Crystal, System, Theory, Remark, Minimum O–Ga bond length [angstrom], Maximum O–Ga bond length [angstrom], Length of the O-Ga bond to the adsorbed species [angstrom]
bare β-Ga2O3(010), "surface O atom (bonded to 2 Ga, and to Ga of the adsorbate; 0.1 Å below the adsorbate-free surface's top heavy atom) beside reacted GaEt3 (split into C4H10Ga (on O) and C2H5 (on Ga)), coverage 0.73 per nm²", r²SCAN+rVV10, "the surface is metastable, as it has a lower form; other products may be lower", 1.87, 1.90, 1.92